Calculated properties

chlorinated (-111) surface of monoclinic HfO$_{2}$ with terminal and bridging Cl coverages of 2.3 and 6.9 nm⁻², respectively, tetrakis(ethylmethylamido)hafnium adsorbed, 10 Pa gas pressure, 1.31 nm² cell
functional: transition-state theory on r2SCAN+rVV10
remark: not checked against measurements; includes the strain of a crowded layer
log10(equilibrium coverage) of the molecularly adsorbed species at 250 °C, as a fraction of sites and with reactions neglected: -8.2

bare W(110), tris(tert-butoxy)(hydroxy)silane adsorbed on a full inhibitor layer of butanethiol (bound by BuSH → C4H9S* + ½ H2; 6.1 per nm²), 1.48 nm² cell, gas at 10 Pa
functional: transition-state theory on r2SCAN+rVV10
remark: not checked against measurements; with estimated vibrations
log10(equilibrium coverage) of the molecularly adsorbed species at 250 °C, as a fraction of sites and with reactions neglected: -10.5

clean TiN(100) surface, MoO2Cl2 adsorbed on a full inhibitor layer of 1,2-ethanedithiol (bound by ethanedithiol → C2H5S2* + ½ H2; 3.4 per nm²), less one molecule per cell,, 10 Pa gas pressure, 1.78 nm² cell
functional: transition-state theory on rev-vdW-DF2//r2SCAN+rVV10
remark: not checked against measurements; the reference layer relaxed to a lower form; with estimated vibrations
log10(equilibrium coverage) of the molecularly adsorbed species at 400 °C, as a fraction of sites and with reactions neglected: 0.0

methylated amorphous SiO$_{2}$ as a model for SiOCH, with 2.8 Si–CH$_{3}$ nm⁻² and 1.4 OH nm⁻², bis(1-dimethylamino-2-propoxo)nickel adsorbed on a full inhibitor layer of (dimethylamino)trimethylsilane (bound by SiMe3(NMe2) + H* → SiC3H9* + C2H7N; 0.7 per nm²), 10 Pa gas pressure, 1.45 nm² cell
functional: transition-state theory on HSE06-D3(BJ)//r2SCAN+rVV10
remark: not checked against measurements; one patch of a glass that a learned potential made; the slab may have a lower form; with estimated vibrations
log10(equilibrium coverage) of the molecularly adsorbed species at 250 °C, as a fraction of sites and with reactions neglected: -6.6

bare Cu(111), tricarbonyl(trimethylenemethane)ruthenium adsorbed on a full inhibitor layer of butanoic acid (bound by nPrCOOH → C4H7O2* + ½ H2; 6.1 per nm²), less one molecule per cell,, 1.48 nm² cell, gas at 10 Pa
functional: transition-state theory on rev-vdW-DF2//r2SCAN+rVV10
remark: not checked against measurements; with estimated vibrations
log10(equilibrium coverage) of the molecularly adsorbed species at 250 °C, as a fraction of sites and with reactions neglected: -11.4